neutral complex [Co(C2H5O7P2)(H2O)3] in water, octahedral, quintet, ligand bound by 1 alcohol O and 2 phosphoryl O, protonated at phosphoryl O ×2; ligand, in any protonation state: 1-hydroxyethane-1,1-diphosphonate
functional: B3LYP-D4/C-PCM with no outer waters
remark: a ligand is largely a radical, so the oxidation state is only formal
bond length from Co to the ligand's alcohol O: 2.074 Å
minimum Co–O(phosphoryl) bond distance: 2.090 Å
longest Co–phosphoryl O bond length: 2.097 Å
shortest Co–O(water) distance: 2.112 Å
greatest cobalt–oxygen bond length to an aqua ligand: 2.117 Å